HSE06 hybrid DFT predicts that Cs2SbOF5 (I4mm) has a calculated direct gap E_g,dir of 5.197 eV.
DFT-LDA predicts that an O-on-N substitution in Sc3SnN2 (P63/mmc) (site fraction 1/12) has a DOS within ~0.4 eV of E_F of 0.268 states/eV per atom.
r2SCAN+D3(BJ) predicts that RhZn2Ga(0001) surface (P63/mmc) (d_slab = 11.9 Å) (remark: doubtful) has a work function φ of 4.2 eV.
r2SCAN meta-GGA predicts that a Ga-on-Ni substitution in inverse spinel NiFe2O4 (Imma) (site fraction 1/4) has a M_tot per cell of 45 μ_B and a largest local spin magnetic moment μ_spin of 4.000 μ_B.